When lutetium oxyselenide (Lu2O2Se) (P-3m1) is calculated with hybrid DFT (HSE06), the theoretical band gap is 3.00 eV.

We ran DFT (r2SCAN) on NaGaGe (P4/nmm) (no spin) and found that its theoretical band gap is 0.00 eV.